Computed values

formula & symmetry & system & measured & functional & energy of formation [eV per atom] \\
\hline
tetragonal Be$_{5}$CP$_{2}$ & I-4m2, No. 119 & - & - & r²SCAN+rVV10 & -0.18 \\
AgTaO3 & F-43m & - & - & DFT-r2SCAN & -2.18 \\
monoclinic Na$_{5}$Fe$_{3}$O$_{8}$ & C2/m, No. 12 & - & - & r²SCAN+U & -1.64 \\
monoclinic Zr$_{5}$PtP & Cc, No. 9 & - & - & DFT-r2SCAN & -0.79 \\
BeAl2Sb2Te & Imm2 & - & - & HSEsol & -0.29 \\
monoclinic KGaS$_{2}$ (potassium thiogallate) & C2, No. 5 & non-spin-polarized & - & DFT-PBE & -0.98 \\
rhombohedral CaOsN$_{2}$ & R-3m, No. 166 & - & - & r²SCAN+rVV10 & -0.39 \\
cubic MoCl$_{3}$ (molybdenum trichloride) & Pm-3m, No. 221 & - & MoCl3 (phase not stated): formation enthalpy = -393.1 kJ/mol (298 K) & r²SCAN+rVV10 & -0.98 \\
monoclinic NaFe$_{3}$TiO$_{7}$ & C2, No. 5 & - & - & r²SCAN+U & -2.09 \\
triclinic HgAu$_{3}$AsO$_{4}$ & P1, No. 1 & - & - & HSE06+D3 & -0.35 \\
Tl2Cd3Se4 & C222 & no spin & - & r²SCAN+rVV10 & -0.54 \\
trigonal BiOsTcO$_{6}$ & P312, No. 149 & - & - & DFT-r2SCAN & -1.34 \\